{"compound": "B2BeH2O5", "space_group": "#1", "method": "r²SCAN0", "atomic volume [Å³ per atom]": 8.9}